| crystal | symmetry | system | functional | electron work function [eV] |
|---|---|---|---|---|
| SrNi₂Al₉(101̄1) | P6/mmm | NSP calculation | DFT (r2SCAN) | 3.68 |
| Sn4S5 | I4/m | (211) surface | r2SCAN+rVV10 | 4.32 |
| ErMn₂Si₂(116) | I4/mmm | - | DFT (r2SCAN) | 3.86 |
| Sc₂AgTl(111) | Fm3̄m | - | r2SCAN+rVV10 | 3.42 |
| Sc₃As₂S(010) | Immm | - | r2SCAN+rVV10 | 3.41 |
| Ba₂Al(401) | C2/m | - | r2SCAN+rVV10 | 2.27 |
| Y₂Tc₂C₃(201̄) | C2/m | - | DFT (r2SCAN) | 2.78 |
| NbIrGe(210) | Pnma | - | DFT (r2SCAN) | 4.64 |
| K₃In₄Bi₄(013) | Immm | - | r2SCAN+rVV10 | 3.08 |
| ScRhSi₂(011) | Pnma | - | DFT (r2SCAN) | 3.29 |
| CaAu₂(031) | Imma | - | DFT (r2SCAN) | 3.20 |
| Ta₆Mo(311̄) | C2/m | - | DFT (r2SCAN) | 4.80 |
| Sc4Ni3Ga | R-3m | (11-20) surface, no spin | DFT (r2SCAN) | 3.63 |
| HfZr₄C₄(201) | C2/m | - | DFT (r2SCAN) | 3.18 |
| Zr3NbC4 | R-3m | (01-18) surface | DFT (r2SCAN) | 3.68 |
| Pd₅Se₄(100) | I4/m | - | DFT (r2SCAN) | 5.12 |
| BaPtSi | P213 | (110) surface | DFT (r2SCAN) | 2.09 |
| Zr₂PtSi₂(201̄) | C2/m | - | DFT (r2SCAN) | 3.33 |
| SrPdIn(112) | Pnma | - | DFT (r2SCAN) | 3.22 |
| MgRh2P | Pnma | (101) surface | DFT (r2SCAN) | 3.94 |
| KPd2Pb2 | C2/m | (310) surface | DFT (r2SCAN) | 3.57 |
| Ti4GaC3 | P63/mmc | (10-10) surface | DFT (r2SCAN) | 3.90 |